First-principles data

WMoS4 in P-6m2, at 0.5 gigapascals
functional: PBE+D3(BJ)
change in volume: -0.938 %